First-principles data

KInSe2 (I4/mcm) / PBEsol / hole effective mass mh* harmonically averaged over directions 0.777 m₀ / arithmetic mean of the Voigt and Reuss shear moduli 13.70 GPa / modulus of elasticity (Hill average) 34.35 GPa / c11 40.45 GPa / c12 12.00 GPa
KLiSe (P4/nmm), +1.5% biaxial strain in the (110) plane / mBJ / theoretical minimum direct energy gap 4.410 eV
PbFCl-type SrFCl / revPBE / theoretical minimum direct energy gap 6.050 eV
ε-Ti₂N (P4₂/mnm, No. 136), ε = +2.4% along [110], all other strain components zero / GFN1-xTB (tight binding) / energy relative to the unstrained structure 5.043 meV atom⁻¹ / longitudinal stress in uniaxial tension (+) or compression (−) 4.978 GPa
GaAl2P3 (I-4m2) / PBEsol / theoretical minimum direct energy gap 1.726 eV
cubic LuH₂ / PET-OMAD-S (machine-learned potential) / bulk modulus K 109 GPa
YKO₂ (R3̄m, No. 166) / LDA / ΔHf -3.1 eV atom⁻¹
211 MAX phase AlV₂C, under 12 GPa pressure / PBEsol / volume per atom 11 Å3/atom